Computed values

Crystal  Space group  Case  Functional  Remark  Result
ruthenium monosilicide (RuSi)  Pm-3m  I trapped at a vacancy of Si, I next to 8 Ru and 6 Si  PBEsol on rescaled r²SCAN geometries  not checked against measurements; the small cell strains the interstitial, raising its energy  interstitial I–vacancy binding energy without zero-point correction (positive = attractive) 6.74 eV; trapping energy of interstitial iodine at the vacancy (positive if trapping is favourable, including r2SCAN zero-point energy) 6.74 eV
amorphous ternary oxide containing indium and gallium in a mole ratio of 3 to 1  -  O atom (bonded to 3 In; to 4 In without the defect; 1.60 Å from the defect) at interstitial H (charge +1; as a hydroxyl; nearest metals In at 2.6 Å, In at 2.6 Å, In at 2.6 Å, In at 2.8 Å and In at 3.2 Å)  HSE06 on r²SCAN geometries  such values missed their lab check; a learned potential made the glass; includes a lasting rearrangement of the glass  ¹⁷O C_Q -1.79 MHz